{"formula": "Fe₂NiRu", "sg": "P4/mmm", "case": "(110) face, film thickness 8.4 Å", "xc": "DFT-PBEsol", "remark": "doubtful: the cells may differ in a second way, such as a distortion that only some of them made, so their differences needn't come from the stated change", "DOS near EF (about ±0.2 eV) [states/eV per atom]": 1.338, "DOS spin polarization near EF [%]": -8.82, "maximum local spin moment [μB]": 2.676}
{"formula": "rock-salt scandium antimonide", "sg": "Fm-3m", "case": "(001) face, film thickness 17.6 Å", "xc": "DFT-PBE", "DOS near EF (about ±0.2 eV) [states/eV per atom]": 0.181}
{"formula": "Al₆CuPt₂", "sg": "I4/mmm", "case": "(100) face, film thickness 4.2 Å", "xc": "DFT-PBE", "DOS near EF (about ±0.2 eV) [states/eV per atom]": 0.618}
{"formula": "GaLi₂Rh", "sg": "F-43m", "case": "(110) face, film thickness 6.3 Å", "xc": "DFT-PBE", "remark": "doubtful", "DOS near EF (about ±0.2 eV) [states/eV per atom]": 0.221}
{"formula": "CoNiSi₄", "sg": "R-3m", "case": "(11-20) face, film thickness 5.7 Å", "xc": "WC", "DOS near EF (about ±0.2 eV) [states/eV per atom]": 0.574}
{"formula": "B2 AgSc", "sg": "Pm-3m", "case": "(110) face, film thickness 7.2 Å", "xc": "PBE+SOC", "DOS near EF (about ±0.2 eV) [states/eV per atom]": 1.180}
{"formula": "BiS₂Se₂V", "sg": "Pm", "case": "2D sheet, 2 monolayers", "xc": "vdW-DF-C09", "remark": "doubtful", "DOS near EF (about ±0.2 eV) [states/eV per atom]": 0.239}
{"formula": "tetrataenite (FeNi)", "case": "(110) face, film thickness 10.5 Å", "xc": "DFT-PBEsol", "DOS near EF (about ±0.2 eV) [states/eV per atom]": 0.870, "maximum local spin moment [μB]": 2.921}
{"formula": "Ta", "sg": "Im-3m", "case": "(110) surface, 7.0 Å film", "xc": "PW91", "DOS near EF (about ±0.2 eV) [states/eV per atom]": 1.363}
{"formula": "rutile VO2", "sg": "P42/mnm", "case": "(100) surface, 4.6 Å film", "xc": "DFT-PBEsol", "remark": "doubtful", "DOS near EF (about ±0.2 eV) [states/eV per atom]": 0.985}
{"formula": "CuAl2-type iron distannide", "case": "(101) face, film thickness 6.1 Å", "xc": "DFT-PBEsol", "remark": "not the ground state", "DOS near EF (about ±0.2 eV) [states/eV per atom]": 0.813, "DOS spin polarization near EF [%]": -34.91, "maximum local spin moment [μB]": 2.082}
{"formula": "GaHf", "sg": "P-6m2", "xc": "DFT-PBE", "DOS near EF (about ±0.2 eV) [states/eV per atom]": 1.054, "mean Fermi velocity ⟨vF⟩ [10⁵ m/s]": 3.931}
{"formula": "Al3Ag", "sg": "Pm-3m", "case": "(111) surface, 14.1 Å film", "xc": "DFT-PBE", "remark": "doubtful", "DOS near EF (about ±0.2 eV) [states/eV per atom]": 0.441}
{"formula": "W2Mo", "sg": "I4/mmm", "xc": "PW91", "DOS near EF (about ±0.2 eV) [states/eV per atom]": 0.522}
{"formula": "TiCoNiSi6", "sg": "I4mm", "case": "(100) surface, 5.4 Å film", "xc": "DFT-r2SCAN", "DOS near EF (about ±0.2 eV) [states/eV per atom]": 0.438}
{"formula": "Ni2GeSi", "sg": "Pmc21", "case": "(010) surface, 11.5 Å film", "xc": "revPBE", "DOS near EF (about ±0.2 eV) [states/eV per atom]": 0.504}
{"formula": "C₂SiTa", "sg": "P6₃mc", "case": "(11-20) face, film thickness 6.4 Å", "xc": "DFT-PBE", "DOS near EF (about ±0.2 eV) [states/eV per atom]": 0.248}
{"formula": "W3Mo2", "sg": "C2/m", "xc": "PW91", "DOS near EF (about ±0.2 eV) [states/eV per atom]": 0.522}
{"formula": "hexagonal hafnium diboride", "xc": "r2SCAN+rVV10", "DOS near EF (about ±0.2 eV) [states/eV per atom]": 0.096}
{"formula": "Pb₄Pt", "sg": "P4/nbm", "xc": "DFT-PBEsol", "DOS near EF (about ±0.2 eV) [states/eV per atom]": 0.548}
{"formula": "LiAl (lithium aluminide)", "case": "slab cut parallel to the (110) plane, thickness ~11 Å, Zn replacing the outermost Li atoms", "xc": "DFT-PBEsol", "remark": "doubtful", "DOS near EF (about ±0.2 eV) [states/eV per atom]": 0.351}
{"formula": "HfMg", "sg": "P-6m2", "case": "(11-20) face, film thickness 7.6 Å", "xc": "DFT-PBE", "DOS near EF (about ±0.2 eV) [states/eV per atom]": 1.063}
{"formula": "HfTaSe4", "sg": "P2/m", "xc": "PBE+D3(BJ)", "DOS near EF (about ±0.2 eV) [states/eV per atom]": 0.345}
{"formula": "LaSr", "case": "slab cut parallel to the (11-20) plane, thickness ~12 Å, Na replacing the outermost Sr atoms", "xc": "DFT-PBEsol", "DOS near EF (about ±0.2 eV) [states/eV per atom]": 1.561}